First-principles data

Al2Ga2PSb3 (R3m) was studied in PET-MAD-S 1.6 (machine-learned potential), where its compression modulus equals 54 GPa.